With r²SCAN, we obtain for wurtzite-derived Zn2PN3 a volume per atom of 10 Å3/atom.